Computed values

Q: What does PET-OMat-S (machine-learned potential) give for TaNbAl6 (space group C2/m)?
A: The lowest optical phonon at the zone centre (negative if imaginary) is 133.7 cm⁻¹.

Q: What does CHGNet 0.3.0 (machine-learned potential) give for Be3Ti (space group R-3m) (+1.6% uniaxial strain along [11-20])?
A: The energy relative to the unstrained cell is 1.074 meV/atom and the uniaxial stress, positive in tension is 2.081 GPa.

Q: What does PBE give for Hf3ZrO8 (hafnium zirconium oxide) (space group Amm2) (-1.6% uniaxial strain along [100]) (remark: doubtful)?
A: The hole mass (harmonic mean over directions) is 1.181 m_e.

Q: What does bond-order (force field) give for CdZn7Te8 (cadmium zinc telluride) (space group R3m)?
A: The lowest optical phonon at the zone centre (negative if imaginary) is 20.98 cm⁻¹.

Task: estimate the PBE result for Ba2ZrTiO6 (space group Fm-3m) (at 10 GPa).
Answer: mean electronic relative permittivity 5.595, long-wavelength refractive index (mean over directions) 2.365 and birefringence (extraordinary less ordinary index) 0.000

Task: estimate the r²SCAN+rVV10 result for Na2TaNbO6 (sodium tantalum niobium oxide) (space group R3).
Answer: calculated band gap 3.12 eV

Task: estimate the AM05 result for Zn3GaN (space group Pm-3m).
Answer: energy of formation 0.27 eV/atom

Task: estimate the PBEsol result for Hf4CP4 (space group I4/mmm) (-2.4% biaxial strain in the (001) plane).
Answer: energy relative to the unstrained cell 15.55 meV/atom and mean in-plane stress, positive in tension -4.414 GPa

Task: estimate the revPBE result for AsGa3In2P4 (space group Imm2) (+0.8% biaxial strain in the (010) plane).
Answer: calculated band gap 0.74 eV

Q: What does PBEsol give for SeTe3Zn4 (space group P-4m2)?
A: The mean electron mass is 0.08 m_e.

Q: What does PBEsol give for KTiOSe (space group Pmm2) (+0.75% biaxial strain in the (100) plane)?
A: The volume is 23.3 Å³/atom.

Q: What does PBEsol give for CdSO3 (cadmium sulfite) (space group P21/m) (remark: without LO-TO splitting)?
A: The top optical phonon is 932 cm-1.